DFT results

Q: What does r²SCAN give for NaEuS2 (space group R-3m)?
A: The λ<sub>dip</sub> (reflectance) is 560 nm and the reflectance at the dip is 9 %.

Task: estimate the r²SCAN result for Y<sub>2</sub>ScAl (space group P4/mmm).
Answer: λ<sub>dip</sub> (reflectance) 400 nm and reflectance at the dip 34 %

Q: What does r²SCAN give for Y3ScZn8 (space group R3m)?
A: The λ<sub>dip</sub> (reflectance) is 430 nm and the reflectance at the dip is 37 %.

Q: What does r²SCAN give for PrPtSn (space group P-62m)?
A: The λ<sub>dip</sub> (reflectance) is 510 nm and the reflectance at the dip is 43 %.